Simulation summary

Formula & Space group & Method & Result \\
\hline
Sr2CaNi7B2 & R-3m & r2SCAN meta-GGA & ρλ product along the least favorable axis 61.0 ×10⁻¹⁶ Ω m² \\
HfHTeBr & R3m & HSE06 hybrid DFT & theoretical band gap 2.14 eV \\
MoBr₂Cl & Pmmn & r²SCAN+U+rVV10 & n-type DOS effective mass 4.0 m₀; effective density of states in the conduction band at 300 K 2e+20 cm^-3; energy separation to the next conduction band of the same spin 0.00 eV; valence-band hole effective mass 4.4 m₀; m_dh* 3.8 m₀; effective density of states at the valence band edge at 300 K 1.9e+20 cm^-3 \\
ZrIn₃Sc₃Se₈ & R3̄m & r²SCAN+rVV10 & B/G ratio 1.46; v_l 3.87 km s⁻¹; transverse sound velocity 2.32 km s⁻¹; Debye sound velocity v_D 2.56 km s⁻¹; Debye temperature θ_D 257 K; κ_min 0.54 W m-1 K-1 \\
InLaBa₂O₅ & Cmc2₁ & r2SCAN meta-GGA & hole effective mass along the a axis 1.8 m₀; hole mass parallel to the c-axis 8.5 m₀; hole effective mass along the b axis 33 m₀ \\
LuB₃H₁₂ & Fm3̄c & r2SCAN meta-GGA & enthalpy of formation -0.32 eV/atom \\
Pt₄Ca₅Li₄ & I4/m & r2SCAN meta-GGA & Bader volume averaged over Li sites 3.9 Å³; Bader volume averaged over Ca sites 15.2 Å³; Bader volume averaged over Pt sites 45.7 Å³ \\
Ta2WTe6 & C2/m & r²SCAN+rVV10 & ρλ product along the least favorable axis 113 ×10⁻¹⁶ Ω m² \\
Nb₂CrO₆ & C2/c & r²SCAN+U & ⟨q_Bader⟩(Cr) 1.48 e; ⟨q_Bader⟩(Nb) 2.88 e; ⟨q_Bader⟩(O) -1.21 e \\
Sn₂Au & I4/mcm & r2SCAN meta-GGA & interband contribution to ε_2 at 3 eV 11; interband contribution to ε_2 at 5 eV 3.3 \\
CeAgCsCl₆ & P3̄1c & r²SCAN+rVV10 & VB1–VB2 splitting 0.00 eV \\
Nb₂Sr₆O₁₁ & P1 & r2SCAN meta-GGA & stiffness coefficient c11 149 GPa; stiffness coefficient c12 68.2 GPa; stiffness coefficient c13 61.3 GPa; stiffness coefficient c22 160 GPa; stiffness coefficient c23 63.4 GPa; stiffness coefficient c33 203 GPa \\